We ran PBEsol on r²SCAN+rVV10 geometries on a shorted FeCAP made of (001)-oriented Pca21 Hf0.5Zr0.5O2 and Mo(110) electrodes (8 cation planes thick, ordered alloy, bcc Mo strained to fit the film, single domain, polarization counted from cubic fluorite, with Ge in place of all the outermost cations at its top interface) (remark: not checked against measurements; an interface reacted) and found that its difference between the polarities in the two interfaces' mean electron barrier (polarized up minus down) is -0.72 eV and its energy difference between the polarities (polarized up minus down) is -0.26 J/m².
We ran r²SCAN+rVV10 on a wurtzite-phase Al0.67Sc0.33N (0001) layer between two grounded Ti-terminated TiN (111) contacts (8 cation planes thick, ordered alloy with zigzag chains of the rarer cation, rock-salt TiN strained to fit the film, single domain, with Si in place of all the outermost cations at its top interface) (remark: not checked against measurements; the electrode is strained by up to 5.6%; an interface reacted; carriers spilled into the film in r2SCAN+rVV10, so barriers and fields reflect a pinned band edge, not the interface) and found that its difference between the polarities in the two interfaces' mean electron barrier (polarized up minus down) is 0.55 eV and its voltage on the top electrode that makes both polarities equally stable (to first order) is 0.47 V.